formula; symmetry; method; energy above the convex hull [meV per atom]; cohesive energy of the solid [eV atom⁻¹]; density [g/cm³]; spin-orbit-corrected formation energy per atom [eV atom⁻¹]
InTlGeF₆; No. 156; DFT (r2SCAN); 81; 3.91; 5.81; -2.371